| Crystal | Case | Functional | Remark | log₁₀(r(oxidised Mo)/r(SiO2)), T = 150 °C | log₁₀(r(oxidised Mo)/r(SiO2)), T = 250 °C | log₁₀(r(oxidised Mo)/r(SiO2)), T = 350 °C |
|---|---|---|---|---|---|---|
| native molybdenum oxide, modeled as amorphous MoO3 with 4.1 OH groups per nm², compared with amorphous SiO2 with 4.1 OH groups per nm² | initial uptake of HfI4 with no inhibitor, gas-phase precursor at a pressure of 10 Pa | transition-state theory on optB88-vdW//r2SCAN+rVV10 (no better than guessing on published processes) | r2SCAN+rVV10 missed its lab check on sticking probabilities; first steps on ideal surfaces, not a film's selectivity; one patch of a glass that a learned potential made; the reference surface relaxed to a lower form; the slab has a lower form; this approach missed its lab check on selectivity | 0.0 | 0.0 | 0.0 |